Q: What does DFT-PBEsol give for InCdLiS2 [#160] (remark: without LO-TO splitting)?
A: The highest Γ-point phonon frequency is 297 cm⁻¹.

Q: What does PBEsol+DMFT at 600 K with a fixed double counting, paramagnetic give for CoZr4P [#124] (double counting: fixed, kelvin: 600)?
A: The DMFT gap in the paramagnetic phase is 0.0 eV, the mass renormalisation factor within DMFT is 1.0, the DMFT Sommerfeld coefficient Cel/T per formula unit is 13.5 mJ/(mol K²), the largest long-lived local moment along one axis in paramagnetic DMFT is 0.1 μB and the largest DMFT instantaneous on-site magnetic moment (z component) is 1.45 μB.

Task: estimate the DFT-PBEsol result for PtBaP [#187].
Answer: mean atomic volume 23.5 Å³/atom

Task: estimate the DFT (r2SCAN) result for BaAg2Bi2 [P4/nmm].
Answer: mean atomic volume 29.4 Å³/atom

Task: estimate the DFT (r2SCAN) result for NbNa3O4 [#12].
Answer: net magnetic moment μ 0.00 Bohr magnetons per atom

Q: What does DFT (r2SCAN) give for TaSmSr2O6 [#14] (remark: without LO-TO splitting)?
A: The highest Γ-point phonon frequency is 789 cm⁻¹.

Task: estimate the DFT (r2SCAN) result for Ti2CaBaN4 [#99].
Answer: mass density 4.63 g/cm3, signed distance to the hull of all other phases (positive above) 49 meV per atom and crystal binding energy relative to isolated atoms 5.61 eV atom⁻¹

Q: What does DFT (r2SCAN) give for Zn5Sb2Br4 [C2]?
A: The electronic dielectric permittivity εel (r2SCAN meta-GGA) is 5.84.